compound, system, theory, remark, result
one oxygen atom introduced into the amorphous Ru50Ta50 structure, "in one cell, at the most stable site, with nearby atoms Ta 2.07, Ta 2.11, Ta 2.12, Ta 2.27, Ta 2.29 Å away, without zero-point energy", RPBE on rescaled r2SCAN geometries, not checked against measurements; a learned potential made the glass, "solution energy at the most stable site (per atom, from triplet O2 gas) -2.73 eV"
single Mo adatom on bare W-terminated WC(0001), -, transition-state theory on rev-vdW-DF2 with r2SCAN+rVV10's prefactor, the same calculation in r2SCAN+rVV10 missed its lab check on barriers, rate per path of hopping in the easiest direction (25 °C) 30000 s⁻¹; rate per path of hopping in the easiest direction (100 °C) 1.1e+06 s⁻¹; rate per path of hopping in the easiest direction (250 °C) 7.4e+07 s⁻¹; rate per path of hopping in the easiest direction (400 °C) 7.4e+08 s⁻¹
amorphous InGaZnO4 (cooled at 270 K/ps), "O atom (bonded to 1 In and 2 Ga; 3.24 Å from the defect) at an O vacancy holding one H (charge -1; as H on metal; the missing O was bonded to 2 In, 1 Ga and 1 Zn; nearest metals Ga at 1.8 Å, Zn at 1.9 Å, In at 2.3 Å, In at 3.5 Å and In at 3.6 Å)", r²SCAN, "not checked against measurements; a learned potential made the glass; metals trap two of the electrons, and in HSE06 such forms are almost never as stable as charge +1; includes a lasting rearrangement of the glass; without the cell's charged background, about 0.2 eV higher per unit of positive charge; with the core hole its sign may differ", initial-state O 1s binding-energy shift (relative to its element's mean in the defect-free film) -0.19 eV; initial-state O 1s binding-energy shift (relative to the same atom without the defect) -0.29 eV
the gas-phase reaction MoOCl4 + SiCl(OSiH3)3 → Mo(OSi(OSiH3)3)Cl5, second reactant: a molecular model of a chloride; surface modeled: silica, PBE0-D3(BJ)//ωB97X-D3(BJ), not checked against measurements, "activation enthalpy at 298 K (from separated reactants, singlet path) 103.4 kJ/mol"